First-principles data

PET-OMat-S (machine-learned potential) predicts that Ca2CuRh3 (space group R-3m, No. 166) (remark: without LO-TO splitting) has a highest phonon wavenumber at q = 0 (without LO–TO splitting) of 250 1/cm.
DFT-HSE06 gives B2C2La3O2 (space group C2/m, No. 12) a DOS within ~0.2 eV of E_F of 0.121 states/eV per atom.
DFT-r2SCAN predicts that Ge2HfSi (space group Amm2, No. 38) has a mass density of 6.704 g/cc, a mean NN distance of 2.526 Å, a unit-cell parameter a of 2.991 Å, a b lattice parameter of 9.380 Å, a unit-cell parameter c of 12.42 Å and an average of the 4 shortest interatomic distances from the Hf site of 2.765 Å.
SevenNet-0 (machine-learned potential) predicts that BaO6Pb2Ti (space group F-43m, No. 216) has a minimum optical phonon frequency ω_min at the Γ point (imaginary modes negative) of -126.2 1/cm.
G0W0+BSE gives ordered LaTa0.5Nb0.5O4 (space group P2, No. 3) ([100], [010] shear strain component = +2.25%) (remark: doubtful) a binding energy of the first direct exciton of 0.941 eV and a real part of the complex refractive index at 589 nm with excitonic effects of 2.170.
mBJ predicts that ordered MgMo0.75W0.25N2 (space group Imm2, No. 44) (-3% equibiaxial strain in (001)) has a theoretical smallest valence-to-conduction band gap at the same k-point of 1.624 eV.
DFT-r2SCAN gives Ag2Ba2GaPbZn4 (space group C2, No. 5) a shortest bond length from Ga to its first coordination sphere of 2.524 Å and a longest Ga bond length in the first coordination shell of 2.632 Å.
DFT-r2SCAN predicts that AuMgSi2Sr (space group I-4m2, No. 119) has a ΔE_f of -0.53 eV/atom.
DFT-r2SCAN predicts that AsBa4Se3 (space group Pm-3m, No. 221) has a mean atomic volume of 36.8 A^3/atom.
DFT-HSE06 gives B1 cadmium(II) sulfide (at p = 5 GPa) a theoretical smallest valence-to-conduction band gap at the same k-point of 3.161 eV. As measured, CdS (P63mc) at ambient pressure has a band gap of 2.42 eV (bulk).
DFT-PBEsol predicts that BiPSc2 (space group P6_3/mmc, No. 194) has a DOS within ~0.2 eV of E_F of 0.667 states/eV per atom.
DFT-HSE06 gives AlBN4Y2 (space group P-6m2, No. 187) (same cell size and shape as In2AlBN4) a theoretical VBM–CBM gap of 0.00 eV.
rMS-RPBEl gives AlFe3Ge2 (space group P6/mmm, No. 191) (remark: doubtful: it includes the strain energy of another functional's geometry) a ΔE_f of -0.19 eV/atom.
EAM (force field) predicts that Au4Mg4Pt (space group I4/mmm, No. 139) (remark: doubtful: it relaxed to a cell whose proportions differ from the given one's by over 8%) has a stiffness matrix element C44 of 37.83 GPa, a Poisson's ratio (Hill) of 0.398, a polycrystalline longitudinal elastic wave velocity v_l of 3.222 km s⁻¹, a transverse acoustic velocity v_T in polycrystalline form of 1.324 km s⁻¹ and an elastic Debye temperature θ_D of 169.4 K.
DFT (LDA) predicts that HfTi3Si2 (space group Fmm2) has a DOS within ~0.2 eV of E_F of 0.533 states/eV per atom.
MACE-MPA-0 (machine-learned potential) gives Co2HfNiSi5 (space group P3m1, No. 156) (uniaxially strained by -1.6% along [0001]) an E(ε) − E(0) of 2.132 meV/atom and an axial stress under uniaxial loading (tensile positive) of -3.044 GPa.
DFT-HSE06 predicts that Ir3Ru13 (space group P4/mmm, No. 123) (same cell size and shape as Fe13Ir3) has a theoretical VBM–CBM gap of 0.00 eV.
PET-OMat-S (machine-learned potential) gives Br2Cl4KSbZn (space group C2, No. 5) a mean atomic volume of 32.2 A^3/atom.
PET-OMat-S (machine-learned potential) predicts that Ag8In3Sn (space group R3m, No. 160) (uniaxially strained by +2% along [0001]) has a mean atomic volume of 21.0 A^3/atom.
DFT (LDA) predicts that Fe3Se2Sn (space group P6_3/mmc, No. 194) has a ΔE_f of 0.00 eV/atom.
DFT-PBEsol gives Br6In2KSc (space group R3, No. 146) (R3-type order, 80% pairs of dissimilar atoms) a mean atomic volume of 34.4 A^3/atom.
rSCAN predicts that O6Pb2SnTi (space group P4/mmm, No. 123) has a mean atomic volume of 12.8 A^3/atom.
WC predicts that P2Rh2Y (space group P4/nmm, No. 129) has a mean atomic volume of 15.8 A^3/atom.
HSE06+BSE predicts that CH4N2Se (space group Pmc2_1, No. 26) has a binding energy of the first direct exciton of 1.250 eV, a spectral position of the lowest-energy bright exciton of 3.243 eV and a real part of the complex refractive index at 589 nm with excitonic effects of 2.021.
rVV10 gives C18H14O2Se2 (space group P-1, No. 2) a theoretical smallest valence-to-conduction band gap at the same k-point of 0.949 eV.
PET-OMat-S (machine-learned potential) predicts that V6Ru7 (space group R-3m) (+1.5% uniaxial strain along [0001]) has a mean atomic volume of 13.7 A^3/atom.
DFT-PBEsol gives AgCu3 (space group Pmmn, No. 59) a DOS within ~0.2 eV of E_F of 0.330 states/eV per atom, a VRH shear modulus G of 39.75 GPa, a Hill Young's modulus E_H of 109.6 GPa, a Poisson's ratio (Hill) of 0.378, a polycrystalline longitudinal elastic wave velocity v_l of 4.566 km s⁻¹ and a transverse acoustic velocity v_T in polycrystalline form of 2.020 km s⁻¹.
optPBE-vdW predicts that BeLiP (space group P6_3/mmc, No. 194) has a minimum optical phonon frequency ω_min at the Γ point (imaginary modes negative) of 109.2 1/cm.
GFN1-xTB (tight binding) gives SnGe7C2 (space group I-4m2) (-0.75% uniaxial strain along [100]) a DOS within ~0.2 eV of E_F of 0.198 states/eV per atom, an E(ε) − E(0) of -0.256 meV/atom and an axial stress under uniaxial loading (tensile positive) of 0.058 GPa.
SevenNet-l3i5 (machine-learned potential) predicts that Al4C6Ti3 (space group R-3m, No. 166) has a bulk elastic modulus of 195 GPa.
vdW-DF-cx predicts that ordered Zn0.8Hg0.2Se0.2Te0.8 (space group P1, No. 1) has a m_h* (harmonic average over directions) of 0.163 mₑ.
DFT-r2SCAN gives BaAg2SnSSe3 (space group Cm) a mass density of 5.583 g/cc, a mean NN distance of 2.620 Å, a unit-cell parameter a of 8.488 Å, a b lattice parameter of 10.23 Å, a unit-cell parameter c of 6.609 Å and an angle between the a and c axes of the conventional cell of 129.8 degrees.